With r2SCAN+rVV10, we obtain for one H2 molecule in organosilicate glass (SiCOH) with 25% of its bridges as Si-CH$_{2}$-Si (Si$_{32}$C$_{16}$O$_{48}$H$_{32}$ model) (static, min.-energy site, 1 cell, d(center–nearest atom) = 2.84 Å in pristine glass, min. contact d(H···H) = 2.79 Å) (remark: the glass is a bond-switching model) an atoms-in-molecules (AIM) net molecular charge of 0.00 e, a length of the intramolecular bond (r$_{intra}$) of 0.746 Å, a largest single-atom displacement of the glass network of 0.06 Å and a glass strain energy of 0.00 eV.